According to DFT (r2SCAN), Ho₆BeS₅ (space group C2/m) has a theoretical density of 7.66 g/cm³ and a N(EF) of 0.29 per eV per atom.

At the r²SCAN+rVV10 level, Ba2ZnIn7 (space group P4mm) shows an average volume per atom of 28.1 A^3/atom.

At the Boltzmann equation in r²SCAN+rVV10, with Au's mass set to 127.6 level, Y₄AuTe₃ (space group R-3m) (temperature: 300, mass of: Au, mass: 127.6) (remark: without scattering by electrons; metallic, and in good metals electrons carry most of the heat; the lattice part leaves out scattering by electrons, so may be too high) shows a κl,avg (300 K, BTE, r2SCAN, mass of one element modified) of 5.76 W/m-K, a r2SCAN Boltzmann-transport lattice thermal conductivity κl along the best-conducting direction at room temperature after mass substitution on one element of 6.31 W/m-K, a smallest principal component of the lattice thermal conductivity tensor at room temperature from the Boltzmann transport equation with r²SCAN and a modified mass for one element of 5.49 W/m-K, a κL,max/κL,min at room temperature (r²SCAN, BTE, mass of one element modified) of 1.15, a κ_lat (avg., isotopically pure, 300 K, r2SCAN-BTE, mass of one element modified) of 5.80 W/m-K and a κph,a (300 K, r2SCAN BTE, modified mass for one atomic species) of 5.49 W/m-K.

At the DFT (r2SCAN) level, CaZn₇O₈ (space group P3m1) shows an average volume per atom of 12.4 A^3/atom.